Computed values

At the LAK on r²SCAN geometries level, an O atom (neighbours Zn at 1.79 Å (which has 3 O), Ga at 1.87 Å (4 O), In at 2.39 Å (6 O); 3.52 Å from the defect) at an O vacancy (charge +1; the missing O was bonded to 1 In, 1 Ga and 2 Zn; nearest metals Zn at 2.1 Å, Ga at 2.2 Å, In at 2.4 Å, Zn at 2.9 Å and Zn at 2.9 Å) in reduced-density amorphous InGaZnO4 (ρ = 4.75 g cm⁻³) (remark: a learned potential made the glass; this form is never the stable one in HSE06) shows a net s spin on the atom (in its PAW sphere) of 0.003 electrons and a net p spin on the atom (in its PAW sphere) of 0.046 electrons.